First-principles data

hydroxylated monoclinic ZrO₂(001), with 7.5 bridging OH per nm², reaction O-Zr(C5H5)(NMe2)2* + H2O → O-Zr(C5H5)(NMe2)(OH)* + HNMe2 (co-reactant's ligand exchange; following O-H* + ZrCp(NMe2)3 → O-Zr(C5H5)(NMe2)2* + HNMe2; the grafted Zr is bonded to two O and one OH of the surface), periodic cell with a 1.07 nm² cross section | r2SCAN+rVV10 | length of the newly formed Zr–O bond in the product 2.00 angstrom